Computed values

Formula & Space group & System & Method & Remark & Ionization energy [eV] \\
\hline
Ca$_{2}$LaSbO$_{6}$ & #14 & (001) slab, film thickness 16.5 Å & HSE06 hybrid DFT & doubtful: the cells may differ in a second way, such as a distortion that only some of them made, so their differences needn't come from the stated change & 5.4 \\
Mg$_{2}$TaN$_{3}$ & #12 & (010) slab, film thickness 9.2 Å & DFT-LDA & - & 4.6 \\
In$_{2}$Po$_{5}$ & #12 & 2D form, 2-layer slab & DFT-LDA & - & 4.5 \\
KIrS2 & - & (11-20) film, about 11 Å thick (on the ordered crystal's own axes), with Rb for the outermost K & r2SCAN meta-GGA & - & 3.0 \\